Simulation summary

| compound | space group | system | theory | remark | result |
|---|---|---|---|---|---|
| (CH$_3$)$_3$CNH on the Si-terminated (10$\bar{1}$2) surface of TaSi$_2$ | - | - | rev-vdW-DF2 | this method missed its lab check | formation energy relative to CH$_4$(g), NH$_3$(g) and H$_2$(g) 1.11 eV |
| EtOH adsorbed on bare NiSi(010), in the setting Pnma, whose b is the shortest axis | - | adsorbed as the whole molecule, 0.89 per square nanometre | r²SCAN+rVV10 | the thin slab distorts; the surface is metastable, as it has a lower form | closest bonding distance of adsorbate O to surface Si 1.85 Å; largest-magnitude change in C-O bond length on adsorption (signed) 0.054 Å; largest-magnitude change in O-H bond length on adsorption (signed) 0.048 Å |
| H2 adsorbed on Al/Ir-terminated IrAl(110) | - | - | optB88-vdW//rev-vdW-DF2 | the same calculation in rev-vdW-DF2 missed its lab check on binding energies | harmonic-oscillator adsorption free energy at 10 Pa, 200 °C 0.64 eV; harmonic-oscillator adsorption free energy at 10 Pa, 300 °C 0.77 eV; harmonic-oscillator adsorption free energy at 10 Pa, 400 °C 0.90 eV |
| amorphous In-Ga-Zn oxide (In:Ga:Zn = 5:1:6) | - | O atom (bonded to 2 In and 1 Ga; to 1 In, 1 Ga and 2 Zn without the defect; 3.30 Å from the defect) at an O vacancy (charge 0; the missing O was bonded to 1 In, 1 Ga and 2 Zn; nearest metals Ga at 1.5 Å, In at 2.0 Å, Zn at 2.1 Å, Zn at 2.8 Å and Zn at 2.9 Å) | r²SCAN | not checked against measurements; a learned potential made the glass; with the core hole its sign may differ | initial-state contribution to the O 1s binding energy shift from the average over O atoms in the defect-free film -0.31 eV; initial-state O 1s core-level shift (CLS) from the same atom's binding energy in the pristine structure -0.31 eV |
| reaction Ti(N(CH3)2)4* + H* → Ti(N(CH3)2)3* + HN(CH3)2* on Si-terminated C49-TiSi2(021) (axes a < c < b) | - | - | RPBE//rev-vdW-DF2 | this method puts whole depositions too far uphill | Δ$_r$E for separately adsorbed species -0.97 eV |
| polar orthorhombic (Pca21) Hf0.5Zr0.5O2 with Al on 12.5% of the cation sites and compensating vacancies on 3.12% of the O sites | - | (111) film at 0% biaxial strain, one quasi-random Hf14Zr14Al4O62 cell | r²SCAN+rVV10 | the polar phase is strongly distorted; a more distorted form of the stress-free polar phase is lower | ECN(O) 3.1; average bond length of O 2.086 Å |
| aqueous complexation equilibrium Cu(H$_2$O)$_4$⁺ + C$_2$H$_3$N$_3$ = Cu(C$_2$H$_3$N$_3$)(H$_2$O)$_2$⁺ + 2 H$_2$O | - | ligand, in any protonation state: 1,2,4-triazole | LC-ωPBE-D3(BJ)/SMD//B3LYP-D4 with no outer waters | the same calculation in ωB97M-V/SMD missed its lab check; the method's mean absolute error on like measurements is 8.8 log units | log10 of the stability constant at 25 °C 7.1 |
| ZnGaInO$_4$ | P2/m, No. 10 | Ga-site Os ($\mathrm{Os_{Ga}}$), ordered-cation model, N↑ − N↓ equivalent to 2 μB at q = +3 and 1 μB at q = +2 | HSE | the carrier changes its orbital on the way; from an extrapolated curve; such barriers missed their lab check, and real ones can be far lower | ΔE$_b$ for electron capture, q = +3 (classical, from potential energy curves along the configuration coordinate) 0.26 eV |
| gas-phase dissociative electron attachment e⁻ + Rh(acac)(CO) → Rh(CO)⁻ + acac | - | acac: acetylacetonato | PBE0-D3(BJ)//ωB97X-D3(BJ) | not checked against measurements | thermodynamic threshold (T = 0 K) 2.24 eV |
| silicon (amorphous, hydrogenated, 10 at.% H, cell formula H$_{12}$Si$_{108}$) | - | reaction Si-H + H2O → Si-OH + H2 of one molecule with one Si-H bond, at one 1.5 Å bond picked as typical, with the attacked Si bonded to 2 H and 2 Si, and the leaving H to 1 Si, with the molecule beside it, before it reacts | r²SCAN+rVV10 | a learned potential made the glass | Bader atomic charge Q of the attacked silicon centre 1.24 e; atoms-in-molecules (AIM) net charge of the leaving hydrogen -0.65 e; q$_{Bader}$(O of the molecule) -1.25 e; partial charge (Bader) on the transferred H 0.60 e |
| Si(OH)$_3$-NH$_2$ + H$_3$O⁺ acid hydrolysis reaction in water (Si–N cleavage, silicon nitride cluster model) | - | 3 added explicit waters, c(etchant) = 1 mol/L, along the associative path | ωB97M-V/C-PCM//B3LYP-D4 | this method missed its lab check; ωB97M-V's Si-N barriers are far below those from measured etch rates | Gibbs energy of activation at 25 °C taken as the largest increase from the reactants or any preceding minimum 29.2 kJ/mol; log10 of the per-bond transition state theory rate in s⁻¹ at 25 °C in 1 M etchant 7.7 |
| Ne–Pt pair (neutral atoms, isolated) | - | CM-frame energies, classical scattering off the repulsive wall of the lowest electronic state found | scalar-relativistic LDA | not checked against measurements | transport cross section at 100 eV 3.37 Å²; transport cross section at 300 eV 2.07 Å²; transport cross section at 1000 eV 1.08 Å²; transport cross section at 3000 eV 0.539 Å² |
| the reaction C2* → 2 C* on Ir(111) | - | - | RPBE//rev-vdW-DF2 | not checked against measurements | Δ$_r$E for separately adsorbed species -0.87 eV |
| amorphous phase of In-Ga-Zn-O with 4:2:3 cation stoichiometry | - | hydroxyl's H at interstitial H (charge -1; with two electrons trapped on metals) | HSE06 on r²SCAN geometries | such values missed their lab check, which had only other elements; a learned potential made the glass; most sites may ionize in a larger cell; some sites include a lasting rearrangement of the glass; most sites are probably less stable than at charge +1 | ²H C_Q magnitude (mean of 23 sites) 0.230 MHz; ²H C_Q magnitude (min. of 23 sites) 0.117 MHz; max abs(C_Q) for ²H over 23 sites 0.292 MHz; 1σ dispersion in the magnitude of C_Q (e²qQ/h) for ²H over 23 sites 0.050 MHz; mean magnitude of the ²H quadrupolar coupling constant C_Q over the 3 sites whose O is bonded to 1 Ga and 1 Zn 0.187 MHz; size of the quadrupole coupling C_Q of ²H (mean over the 4 sites where its O is bonded to 2 In) 0.229 MHz |
| adsorbate-free Ru(0001) | - | N atom (in N2; bonded to N) of reacted N2O (split into N2 (on Ru) and O (on Ru)), surface concentration Γ = 0.99 nm⁻² | r²SCAN on r²SCAN+rVV10 geometries | other products may be lower | atoms-in-molecules (AIM) charge on N in the ground state 0.34 e; QTAIM charge of N in the presence of the core hole, including the hole's charge -0.65 e; Bader electrons gained by the adsorbate upon core-hole creation (overestimates the charge transfer) 1.00 |
| second transition state in the aqueous cleavage of the Ge-Ge bond of Ge(SiH3)2(OH)-GeH3 (a cluster model of SiGe) by water | - | 3 further explicit waters, in pure water, associative path; at this point: Ge-Ge breaks | B3LYP-D4/C-PCM | - | Ge–Ge(leaving group) distance 3.753 Å; magnitude of the imaginary vibrational frequency 40 1/cm |
| ZrO$_2$ with the monoclinic P21/c structure, N incorporated on 3.12% of anion sites, O-site vacancies (1.56%) providing charge compensation | - | Zr$_{32}$O$_{61}$N$_2$ supercell, cell shape and volume relaxed to zero stress | r²SCAN+rVV10 | - | volumetric mass density 5.788 g cm⁻³; effective phonon frequency of the polar modes 351 1/cm |
| 4-formula-unit SrTiO$_3$ perovskite supercell with 1 La substituted for Sr and 1 Al for Ti | - | lowest arrangement found, (110) film clamped to the lattice of SrRuO3, space group P1, pseudocubic axes a ≤ b | r²SCAN+rVV10 | this method missed its lab check; functionals disagree on how polar it is; for one orientation of the dopants; the cell is polar, so this may be a frozen ferroelectric's response; its symmetry isn't settled; r2SCAN+rVV10 missed a lab check of how strain shifts anatase's soft mode; omits the quantum motion that keeps real SrTiO3 non-polar | a-axis soft-mode frequency 24 1/cm; polar soft-mode frequency ω$_{SM}$ along b 63 1/cm; c-axis soft-mode frequency 139 1/cm; fractional soft-mode contribution to ε$_{ion}$ along a 0.49; Δε$_{soft}$/ε$_{ion}$ along b 0.21; soft-mode fraction of the ionic dielectric constant along c 0.44 |
| GaEt3 adsorbed on α-cristobalite SiO2(101) with 4.9 Si-CH3 per nm² | - | adsorbed as the whole molecule, 0.61 per square nanometre | r²SCAN+rVV10 | - | minimum nonbonded Ga(ads)···H(surf) distance 2.41 Å; largest-magnitude change in Ga-C bond length on adsorption (signed) 0.010 Å |
| gas-phase transition state leading from HF and cyclic NHSiH$_2$NHSiH$_2$ to NH$_2$SiH$_2$NHSiH$_2$F | - | singlet path; second reactant: a molecular model of a silazane ring of two Si; surface modeled: silicon nitride | ωB97X-D3(BJ) | - | length of the breaking H–F bond 1.14 Å; MBO(H–F) for the breaking bond 0.51; length of the breaking Si–N bond 1.88 Å; MBO(Si–N) for the breaking bond 0.81; length of the forming H–N bond 1.29 Å; Mayer bond order of the forming H-N bond 0.44 |
| He–Au pair (neutral atoms, isolated) | - | different orbitals for different spins, lowest state found | scalar-relativistic r²SCAN | - | net number of unpaired spins at a separation of 2.4 Å 1; net number of unpaired spins at a separation of 2.6 Å 1; net number of unpaired spins at a separation of 2.8 Å 1 |
| splitting of chemisorbed CH$_2$CC into adsorbed CHCC and a hydrogen adatom on Si-terminated NiSi$_2$(111) | - | - | optB88-vdW//rev-vdW-DF2 | the same calculation in rev-vdW-DF2 missed its lab check | energy barrier for the surface reaction from the adsorbed initial state 1.61 eV |
| Si$_2$ON$_2$ | Cmc2$_1$, No. 36 | Si-site Ag ($\mathrm{Ag_{Si}}$) | DD-RSH-CAM | - | full width at half maximum of the emission band at 300 K for electron capture at charge -1 0.67 eV |
| amorphous phase of In-Ga-Zn-O with 3:1:2 cation stoichiometry | - | O atom (bonded to 3 In and 1 Ga; to 2 In and 2 Ga without the defect; 3.56 Å from the defect) at interstitial H (charge -1; as H on metal; nearest metals Zn at 1.7 Å, Zn at 1.7 Å, In at 3.0 Å, In at 3.2 Å and Ga at 3.3 Å) | LAK on r²SCAN geometries | such values missed their lab check; a learned potential made the glass; the structure isn't a minimum in HSE06; usually not the lowest form at this charge; includes a lasting rearrangement of the glass | ¹⁷O quadrupole coupling C_Q (eQV_zz/h) 2.88 MHz |
| gas-phase reaction TaF4(NEtMe) → TaHF4 + MeN=CHMe | - | - | PBE0-D3(BJ) | - | size of the imaginary frequency along the reaction coordinate at the transition state 353 1/cm; d(C-H) of the breaking bond in the transition state 1.819 Å; d(Ta-N) of the breaking bond in the transition state 2.196 Å; length of the incipient Ta-H bond at the first-order saddle point 1.855 Å |
| the gas-phase protolysis NbCl5 + HN(CH3)2 → Nb(N(CH3)2)Cl4 + HCl | - | - | PW6B95-D3(BJ)//ωB97X-D3(BJ) | the same calculation in ωB97M-V missed its lab check on activation energies | activation enthalpy at 298 K relative to the separated reactants on the singlet surface 33.8 kJ/mol |
| bare Al(111) | - | surface Al atom (bonded to 9 Al, and to Si of the adsorbate; 0.2 Å above the adsorbate-free surface's top heavy atom) beside intact adsorbed SiH2Cl2, coverage 0.91 per nm² | RPBE ΔSCF on r²SCAN+rVV10 geometries | its lab check passed, but had no case like this; partly dissociated, with a bond stretched by over 18%; at best metastable, as a reacted form is lower | Al 2p3/2 core-level binding energy relative to E$_F$ (calibrated against one experimental peak) 72.63 eV; E$_B$(Al 2p3/2) − E$_B$(substrate Al 2p3/2) -0.02 eV |
| reaction Ti(CH3CH(CH3)O)2(NH)* → Ti(CH3CH(CH3)O)2N* + H* on N/Ti-terminated TiN(100) | - | - | r²SCAN+rVV10//rev-vdW-DF2 | the same calculation in rev-vdW-DF2 missed its lab check | energy barrier for the surface reaction from the adsorbed initial state 1.22 eV |
| CoSi2 | - | (112) surface, fluorite structure, unreconstructed, terrace ending in a whole Si-Co-Si layer, vicinal to (111), lowest-energy edge termination in PBEsol at midway chemical potentials, whose least coordinated atom is Si with 5 neighbours, with 1 more Si atom per period than the crystal and its terraces would have | LDA on rescaled PBEsol geometries | not checked against measurements | work function Φ 4.95 eV |
| alpha-Al$_2$O$_3$ | R$\bar{3}$c, No. 167 | O-site vacancy ($\mathrm{V_{O}}$), charge +1, spin 1/2, about C2 symmetry, nucleus: Al with 5 O at 1.79 to 1.96 Å, 2.94 Å from the atom with the most spin, mean of 2 alike | HSE | - | quadrupole coupling constant C$_Q$(²⁷Al) 5.18 MHz; EFG asymmetry parameter η 0.29; net unpaired spin inside the atomic Voronoi polyhedron 0.110 electrons; s-projected spin magnetization within the atom's PAW sphere 0.003 electrons; spin-up minus spin-down p occupation in the atom's PAW sphere 0.010 electrons; integrated d spin density inside the atomic PAW sphere 0.007 electrons |
| single La interstitial in amorphous sp² BN | - | most stable site in each amorphous cell, cell-averaged | r²SCAN+rVV10 on r²SCAN geometries | not checked against measurements; the glass is a bond-switching model; a charge between them is left out, as it didn't stay on the guest | transition level (3+/1+) above E$_v$ 0.22 eV |
| β-Si$_3$N$_4$ | P6$_3$/m, No. 176 | Si-site Rh ($\mathrm{Rh_{Si}}$), at the chemical-potential limit giving the lowest formation energy, Δμ(Rh) = -0.36 eV, Δμ(Si) = -1.6 eV (elemental references) | r²SCAN with HSE06 band edges | not converged with the cell's size; not checked against measurements | formation energy at the VBM for charge state +2 4.95 eV |